Simulation summary

bare Si(001)-2×1, band of the antisymmetric C-H stretch of CH3 bonded to Si (2 modes per cell) at the reacting site after the step SiH3CH3(g) → SiH2CH3* + H* (at neighbouring atoms of two dimers in one row (bare Ge and bare Ge)), in-plane cell area of 2.4 nm² | r²SCAN+rVV10 (remark: the product may have lower forms) | harmonic frequency ω of the band's lowest-frequency mode 3091 cm-1 | harmonic vibrational frequency of the band's highest mode 3103 cm-1